Crystal & Space group & Case & Theory & Remark & Result \\
\hline
reaction Rh(MeCp)(chd)* → Rh(chd)* + (MeCp)* on Rh(111) precovered with 1.3 (MeCp) per nm² & - & 1.57 nm² cell, chd: 1,3-cyclohexadiene & harmonic transition-state theory on RPBE//rev-vdW-DF2 & any barrier to entering the layer is left out; the saddle is mainly another motion than the bond's breaking; may be too fast, as any rise to the separated fragments isn't counted & log10(s$_{r}$) at 300 °C, with s$_{r}$ the reactive sticking coefficient without blocking by the layer -21.3 \\
wurtzite GaN & P6$_{3}$mc, no. 186 & $\mathrm{As_{N}}$-$\mathrm{Fe_{Ga}}$ associate, charge +1, spin 2, about C3v symmetry, nucleus: Ga with 3 N at 1.92 to 1.93 Å and 1 As at 2.32 Å, 3.83 Å from the atom with the most spin, mean of 3 alike & DD-PBE0 on HSE06 geometries & may be spin-contaminated; the isotropic part lacks core polarization & isotropic hyperfine parameter a(⁶⁹Ga) 7.47 MHz; ⁶⁹Ga anisotropic hyperfine parameter b (A∥ = a + 2b) 1.03 MHz \\
4H-SiC & - & $\mathrm{As_{Si}}$-$\mathrm{H_{i}}$ associate, Si k-site, spin moment 1 μB at q = +1, 0 μB at q = 0, not the ground-state structure at q = 0 but a metastable one & DD-r2SCAN & one charge is never the lowest (negative U) & ΔQ (+1/0) 1.38 amu^½ Å; maximum atomic displacement between charge states +1 and 0 0.25 angstrom \\
HfZrO$_{4}$ & Pc, no. 7 & $\mathrm{N_{O}}$-$\mathrm{W_{Hf}}$ associate, polar orthorhombic phase, Hf and Zr in alternate (001) planes, charge -1, spin 1, on the O site with 2 Hf and 2 Zr at a mean 2.19 Å, about C1 symmetry, nucleus: Zr with 7 O at 2.04 to 2.25 Å, 3.44 Å from the atom with the most spin & r2SCAN on HSE06 geometries & - & spin density integrated over the atom's Voronoi cell 0.007 electrons \\
elementary step CH$_{3}$CH(CH$_{3}$)OH* → CH$_{3}$CH(CH$_{3}$)O* + H* on Mo(110) precovered with 2.3 cyclopentadienyl groups per nm² & - & in-plane cell area 1.75 nm² & harmonic transition-state theory on r2SCAN+rVV10//rev-vdW-DF2 & the same calculation in rev-vdW-DF2 missed its lab check on clean surfaces' barriers; any barrier to entering the layer is left out; may be too fast, as any rise to the separated fragments isn't counted & log10(s$_{r}$) at 300 °C, with s$_{r}$ the reactive sticking coefficient without blocking by the layer 0.0 \\
P6₃mc phase of InN with 1.39% of its nitrogen atoms replaced by oxygen (4.5×10²⁰ cm⁻³) & - & periodic charge-neutral doping, pristine r2SCAN lattice constants, SOC not included & TASK on r2SCAN geometries & the same calculation in HSE06 missed its lab check & calculated host band gap change from the same number of free electrons alone (jellium countercharge, no dopant atoms) -0.024 eV; increase in the optical gap ΔE$_{g}$,opt (undoped host, equal electron density in jellium) 1.263 eV; electron optical mass in the jellium-doped pure host at equal carrier density 0.307 mₑ; unscreened free-carrier plasma energy of the undoped crystal with as many electrons and a uniform neutralising background 1.41 eV \\
amorphous Ga-Zn-O with Ga:Zn = 5:1 & - & Ga atom (bonded to 6 O; to 5 O without the defect; 2.47 Å from the defect) at interstitial H (charge -1; as a hydroxyl; nearest metals Ga at 2.4 Å, Ga at 2.5 Å, Ga at 2.8 Å, Ga at 3.0 Å and Ga at 3.2 Å) & HSE06 on r2SCAN geometries & such values missed their lab check; a learned potential made the glass; metals trap two of the electrons; includes a lasting rearrangement of the glass; the sign means little, as η is near 1 & NQCC C_Q for Ga-71 -11.1 MHz \\
Ni in place of Ru at the RuAl(110) / TiN(111) (N-terminated) coincidence interface & - & most stable site, solute coverage 1 atom per 1.64 nm², 13:21 coincidence cell, 11.3° rotation, TiN strained 1.7% and -1.2% & DFT-r2SCAN & an idealized interface, with no sites tried inside the TiN & distance between the nickel solute and its closest nitrogen neighbor 1.91 angstrom; distance between the nickel solute and its closest aluminum neighbor 2.47 angstrom; net Bader charge of the Ni solute -0.75 e; Voronoi volume V$_{V}$ of solute Ni 11.9 Å^3 \\
amorphous In-Ga-O with In:Ga = 1:5 & - & O atom (bonded to 1 In and 2 Ga; 2.97 Å from the defect) at interstitial H (charge -1; as a hydroxyl; nearest metals Ga at 2.4 Å, Ga at 2.5 Å, Ga at 2.5 Å, Ga at 2.7 Å and Ga at 2.8 Å) & DFT-r2SCAN & such values missed their lab check; a learned potential made the glass; metals trap two of the electrons, and in HSE06 such forms are almost never as stable as charge +1 & C_Q (e²qQ/h) of ¹⁷O 5.20 MHz; η (EFG) 0.17 \\
zircon (ZrSiO$_{4}$) & - & $\mathrm{v_{O}}$-$\mathrm{v_{O}}$ associate, charge -3, spin 1/2, about C1 symmetry, nucleus: Zr with 6 O at 2.13 to 2.72 Å and 1 Zr at 3.09 Å, 3.09 Å from the atom with the most spin & DFT-HSE06 & - & spin density integrated over the atom's Voronoi cell 0.197 electrons; PAW-sphere s spin population of the atom 0.020 electrons; PAW-sphere p spin population of the atom 0.004 electrons; atomic d spin population ρ$_{d}$ (PAW sphere) 0.110 electrons; f-electron spin density integrated over the atomic PAW sphere 0.001 electrons \\
V$_{2}$N & P$\bar{3}$1m, no. 162 & Os impurity, chemical potentials bounded by the elemental phases or spontaneous vacancy formation, competing compounds not considered & PBEsol on r2SCAN geometries & not checked against measurements & Q$_{int}$ (equilibrium, V-rich, from the most stable site) 5.32 eV; Q$_{int}$ (equilibrium, N-rich, from the most stable site) 7.01 eV \\
hexagonal La$_{2}$O$_{3}$ & P$\bar{3}$m1, no. 164 & $\mathrm{Hf_{La}}$-$\mathrm{Hf_{La}}$ associate, charge +2, on the O site with 4 La at 2.37 to 2.45 Å, atom: Hf with 6 O at 2.07 to 2.22 Å, part of the defect & HSE06 ΔSCF on r2SCAN geometries & such values missed their lab check, which had only other elements; the frozen core may make Hf's shifts 10 to 20% too large & Hf 4f binding energy minus that of hafnium substituting for lanthanum in charge state +1 0.10 eV \\
tetragonal rutile SnO$_{2}$ & - & $\mathrm{Ir_{Sn}}$ center, charge +2, spin 1/2, about D2h symmetry, nucleus: Sn with 6 O at 2.04 to 2.16 Å, 3.75 Å from the atom with the most spin, mean of 4 alike & DD-PBE0 on HSE06 geometries & - & spin density integrated over the atom's Voronoi cell -0.001 electrons \\
hafnon (HfSiO$_{4}$) & - & $\mathrm{Ti_{Hf}}$-$\mathrm{v_{O}}$ associate, charge -1, spin 1/2, about Cs symmetry, nucleus: O with 1 Si at 1.64 Å, 1 Hf at 2.09 Å and 1 Ti at 2.21 Å, 2.21 Å from the atom with the most spin & DD-PBE0 on HSE06 geometries & - & isotropic ¹⁷O HFCC 2.72 MHz; anisotropic ¹⁷O hyperfine coupling constant b (A∥ = a + 2b) -0.71 MHz; spin density integrated over the atom's Voronoi cell 0.002 electrons \\
HfO2 & - & recoiling O atom, monoclinic baddeleyite structure, axes a < b < c, β = 99°, bonded to 4 Hf, 192-atom cell at 0 K, kicked about 3° off [100], 61° from pointing at a bonded neighbour, on a line that passes 1.1 Å from the O atom 2.8 Å ahead, one trajectory after a recoil of 42.8 eV & r2SCAN molecular dynamics & - & PKA displacement at t = 314.52 fs 7.22 angstrom; PKA displacement at t = 468.27 fs 7.20 angstrom \\
wurtzite GaN co-doped with Be (12.5% of cation sites) and Ge (12.5% of cation sites) & - & stress-free, Ga$_{36}$Be$_{6}$Ge$_{6}$N$_{48}$ SQS supercell, one configuration & DFT-r2SCAN & the same calculation in HSE06 missed its lab check & calculated bandgap energy (counting any defect levels) 2.04 eV \\
rutile TiO2 with 2 Al for Ti and 1 O vacancy in 8 formula units & - & lowest arrangement found, (110) film clamped to the lattice of MoO2, space group P1 & DFT-PBEsol & not checked against measurements; the film keeps a shear from its dopants' order & in-plane strain imposed via the basal lattice parameter (positive = tensile) 6.54 %; in-plane misfit strain from the c lattice constant (tensile positive) -5.91 % \\
wurtzite AlN & P6$_{3}$mc, no. 186 & $\mathrm{Sc_{Al}}$-$\mathrm{v_{N}}$ associate, most stable configuration of each charge state & DD-r2SCAN & not checked against measurements & defect relaxation volume in charge state +1 at E$_{F}$ = E$_{VBM}$ 4.6 Å^3; relaxation volume ΔV$_{rel}$ of the +1 charge state, Fermi energy at the conduction band edge 11.6 Å^3; strain derivative of the defect formation energy, dE_f/dε, for biaxial tension in the (001) plane, q = +1, E$_{F}$ at the VBM -56 meV/%; lowest slope of formation energy vs. tensile strain among defect orientations, uniaxial stress along [100], charge +1, Fermi level at the valence band maximum -30 meV/%; max ∂E$_{form}$/∂ε for [100] uniaxial stress, tension positive, maximum taken over orientations, charge state q = +1, ε$_{F}$ = VBM 1 meV/% \\
bare Co(0001) & - & Ti atom (bonded to 4 Cl, and to Co of the surface) of intact adsorbed TiCl4, coverage 1.19 per nm² & PBEsol ΔSCF on r2SCAN+rVV10 geometries & not checked against measurements; about the mean of a spin-split line; less sure for a transition metal in a compound & XPS chemical shift of Ti 2p3/2 vs. Ti bonded to 4 Cl in TiCl$_{4}$(g) (adsorbate-free surface work function added) -5.02 eV \\
β-Ga$_{2}$O$_{3}$ & C2/m, no. 12 & $\mathrm{N_{O}}$-$\mathrm{Sn_{Ga}}$ associate, charge +1, spin 1/2, on the Ga site with 6 O at a mean 2.00 Å and the O site with 3 Ga at a mean 1.87 Å, about Cs symmetry, nucleus: Sn with 5 O at 2.03 to 2.11 Å and 1 N at 2.05 Å, part of the defect, 2.05 Å from the atom with the most spin & DD-PBE0 on HSE06 geometries & - & spin density integrated over the atom's Voronoi cell -0.003 electrons \\
amorphous GeSe & - & one N2 molecule, at one cell's lowest site, centred 2.22 Å from the nearest atom of the undisturbed glass, closest contact N to Ge 2.95 Å & PBE0-D3(BJ) on r2SCAN+rVV10 geometries & not checked against measurements; a learned potential made the glass; bonds of the glass change & solution energy (relative to the free gas, negative if bound) 0.18 eV \\
ScAl$_{7}$N$_{8}$ & Cm, no. 8 & $\mathrm{Ar_{i}}$ center, ordered alloy, chemical potentials referenced to the elemental phases & rev-vdW-DF2 with HSE06 band edges & a lower state may be missing; not converged with the cell's size; not checked against measurements & formation energy (E$_{F}$ = E$_{g}$/2) 8.73 eV; stable charge state q at midgap E$_{F}$ 0.00 e \\
α-cristobalite SiO2(101) with 4.9 single silanols per nm² & - & band of the bend of CH bonded to two C and Ru (mixed with the C-C stretch of CH bonded to two C and Ru; the 3rd highest in wavenumber of 6 such; 2 modes per cell) at the reacting site after the step O-H* + RuCpEt(CO)2 → O-Ru(C5H5)(CO)2* + C2H6, 1.6 nm² cell & r2SCAN+rVV10 & the product may have lower forms & assigned motion's contribution to the vibrational band 71 % \\
Ni$_{2}$Al$_{3}$ & P$\bar{3}$m1, no. 164 & Ti diffusing by the vacancy mechanism, Ni-site substitutional–vacancy pair, vacancy also on the Ni site & optB86b-vdW on r2SCAN geometries & the same calculation in r2SCAN missed its lab check; an upper bound & activation energy for diffusion with a frozen-in vacancy concentration 1.03 eV \\